{"compound": "H2 adsorbed on a free monolayer of WSe2", "system": "coverage 0.66 per nm², intact", "method": "r2SCAN+rVV10", "shortest adsorbate-surface H(ads)···Se(surf) contact (non-bonded) [angstrom]": 3.38, "largest H-H bond length change, adsorbed minus free molecule [angstrom]": 0.002}